Calculated properties

NbCuAl [Amm2]; r²SCAN; resistivity times mean free path along worst axis: 38.4 ×10⁻¹⁶ Ω m²
Ni$_2$RhIr$_2$ [P$\bar{3}$m1]; r²SCAN; resistivity times mean free path along worst axis: 9.06 ×10⁻¹⁶ Ω m²; spin polarisation of current: 16 %
Y4B3C4 [P-1]; r²SCAN; resistivity times mean free path along worst axis: 78.5 ×10⁻¹⁶ Ω m²
NiPd$_4$Cu [P4/mmm]; r²SCAN; resistivity times mean free path along worst axis: 11.8 ×10⁻¹⁶ Ω m²; spin polarisation of current: 20 %
Ba2PtIn6 [P-3m1]; r²SCAN; resistivity times mean free path along worst axis: 22.1 ×10⁻¹⁶ Ω m²
Rh$_5$IrB$_4$ [C2/m]; r²SCAN; resistivity times mean free path along worst axis: 13.4 ×10⁻¹⁶ Ω m²
Ca2Rh4GaAs3 [P-4m2]; r²SCAN; resistivity times mean free path along worst axis: 32.5 ×10⁻¹⁶ Ω m²
Ta$_2$SiC [P6$_3$/mmc]; r²SCAN; resistivity times mean free path along worst axis: 18.4 ×10⁻¹⁶ Ω m²
ScZr$_4$In$_5$ [P4/mmm]; r²SCAN; resistivity times mean free path along worst axis: 29.2 ×10⁻¹⁶ Ω m²; spin polarisation of current: 1 %
ordered Sr$_{0.5}$Ca$_{0.5}$Au [P4/mmm]; r²SCAN; resistivity times mean free path along worst axis: 11.0 ×10⁻¹⁶ Ω m²
Y2Pd3CuSn4 [P-4m2]; r²SCAN; resistivity times mean free path along worst axis: 17.2 ×10⁻¹⁶ Ω m²
Ca$_3$LaMg$_8$ [R3m]; r²SCAN; resistivity times mean free path along worst axis: 24.3 ×10⁻¹⁶ Ω m²
Ca$_2$BN [C2/m]; r2SCAN+rVV10; resistivity times mean free path along worst axis: 56.6 ×10⁻¹⁶ Ω m²
Y$_3$Co [C2/m]; r²SCAN; resistivity times mean free path along worst axis: 63.8 ×10⁻¹⁶ Ω m²; spin polarisation of current: -16 %
LaSn$_3$Se$_6$ [P2$_1$/m]; r2SCAN+rVV10; resistivity times mean free path along worst axis: 164 ×10⁻¹⁶ Ω m²
Ti$_2$MoSi$_6$ [C222]; r²SCAN; resistivity times mean free path along worst axis: 24.3 ×10⁻¹⁶ Ω m²
Pd$_3$CuAl$_4$ [P4/mmm]; r²SCAN; resistivity times mean free path along worst axis: 11.8 ×10⁻¹⁶ Ω m²
Zn$_2$Ga$_{10}$Sn [Fmmm]; r²SCAN; resistivity times mean free path along worst axis: 11.0 ×10⁻¹⁶ Ω m²
La$_2$CuSe [Cmcm]; r2SCAN+rVV10; resistivity times mean free path along worst axis: 41.0 ×10⁻¹⁶ Ω m²
Co$_7$Sn$_8$ [P2/m]; r²SCAN; resistivity times mean free path along worst axis: 57.7 ×10⁻¹⁶ Ω m²; spin polarisation of current: 46 %
Ti2Ta2VB6 [Cmmm]; r²SCAN; resistivity times mean free path along worst axis: 37.8 ×10⁻¹⁶ Ω m²
Zr$_3$PdGa$_3$ [C2/m]; r²SCAN; resistivity times mean free path along worst axis: 27.9 ×10⁻¹⁶ Ω m²
Y$_4$RuPd$_2$ [R$\bar{3}$m]; r²SCAN; resistivity times mean free path along worst axis: 18.3 ×10⁻¹⁶ Ω m²
Ca2NiCoN2 [P42/mnm]; r²SCAN; resistivity times mean free path along worst axis: 601 ×10⁻¹⁶ Ω m²; spin polarisation of current: 100 %
Cu$_3$O$_4$ [P2$_1$/c]; r²SCAN; resistivity times mean free path along worst axis: 40.1 ×10⁻¹⁶ Ω m²; spin polarisation of current: 9 %
Y$_3$MgIr$_8$ [R3m]; r²SCAN; resistivity times mean free path along worst axis: 20.2 ×10⁻¹⁶ Ω m²
BaMg$_2$In$_4$Al [R$\bar{3}$m]; r²SCAN; resistivity times mean free path along worst axis: 51.0 ×10⁻¹⁶ Ω m²
Y$_2$NiRh [P2$_1$/m]; r²SCAN; resistivity times mean free path along worst axis: 22.6 ×10⁻¹⁶ Ω m²
Y$_3$Zn$_3$Ga$_2$ [Cmcm]; r²SCAN; resistivity times mean free path along worst axis: 44.1 ×10⁻¹⁶ Ω m²
Ta$_2$IrB$_2$ [Immm]; r²SCAN; resistivity times mean free path along worst axis: 18.0 ×10⁻¹⁶ Ω m²
Sc2VRu5B2 [P4/mbm]; r²SCAN; resistivity times mean free path along worst axis: 23.0 ×10⁻¹⁶ Ω m²
ordered Mg$_{0.5}$Zn$_{0.5}$Pt [P4/mmm]; r²SCAN; resistivity times mean free path along worst axis: 15.3 ×10⁻¹⁶ Ω m²